GaCuPt2Y (I-4m2, No. 119); r2SCAN; lightness (L*): 76; a*: 5; b*: 2; CIELAB chroma C*: 5
RuGdSi (P4/nmm, No. 129); r2SCAN; lightness (L*): 73; a*: -3; b*: 6; CIELAB chroma C*: 6
hcp Zn (P63/mmc, No. 194); r2SCAN; lightness (L*): 91; a*: 0.00; b*: -5; CIELAB chroma C*: 5
Al2AuTa (P4/mmm, No. 123); r2SCAN; lightness (L*): 72; a*: 1; b*: -3; CIELAB chroma C*: 3
Y3Zn2Al9 (Immm); r2SCAN; lightness (L*): 83; a*: 0.00; b*: 0.00; CIELAB chroma C*: 1
ScCu8Au3 (P3m1); r2SCAN; lightness (L*): 81; a*: 3; b*: -2; CIELAB chroma C*: 4
IrNb2S6 (C2/m, No. 12); r2SCAN+rVV10; lightness (L*): 65; a*: -3; b*: -4; CIELAB chroma C*: 5
In3ZnLa (I-4m2, No. 119); r2SCAN; lightness (L*): 82; a*: 1; b*: -1; CIELAB chroma C*: 1
ZnPtIrHf (F-43m, No. 216); r2SCAN; lightness (L*): 71; a*: 11; b*: 7; CIELAB chroma C*: 13
W5V4Ti (P4/mmm, No. 123); r2SCAN; lightness (L*): 79; a*: 0.00; b*: 2; CIELAB chroma C*: 2
HfYbRbF7 (Cmcm, No. 63); r2SCAN; lightness (L*): 25; a*: -3; b*: 1; CIELAB chroma C*: 3
SnInPdMg (P3m1, No. 156); r2SCAN; lightness (L*): 87; a*: -3; b*: 2; CIELAB chroma C*: 3
Ti2CSe (P63/mmc, No. 194); r2SCAN; lightness (L*): 70; a*: 2; b*: 11; CIELAB chroma C*: 11
AuSi (C2/m, No. 12); r2SCAN; lightness (L*): 77; a*: 1; b*: 0.00; CIELAB chroma C*: 1
RuV2Ta (F-43m, No. 216); r2SCAN; lightness (L*): 83; a*: 4; b*: 3; CIELAB chroma C*: 5
Al4PtSc (Cmcm, No. 63); r2SCAN; lightness (L*): 82; a*: 0.00; b*: -2; CIELAB chroma C*: 2